At the mBEEF level, CSe2 (space group Pa-3) (remark: doubtful: it includes the strain energy of another functional's geometry) shows an energy difference ΔE with respect to the Pnma phase of -1.95 meV atom⁻¹.

According to RPA@r2SCAN, zincblende HgO (remark: doubtful: it includes the strain energy of another functional's geometry) has an energy difference ΔE with respect to the Pnma phase of 165.3 meV atom⁻¹.

At the vdW-DF-cx level, IrGe (space group P63/mmc) (remark: doubtful: it includes the strain energy of another functional's geometry) shows an energy difference ΔE with respect to the Pnma phase of 70.85 meV atom⁻¹.

According to revTPSS, SnAuZr (space group P6_3mc) (remark: doubtful: it includes the strain energy of another functional's geometry) has an energy difference ΔE with respect to the Pnma phase of 13.71 meV atom⁻¹.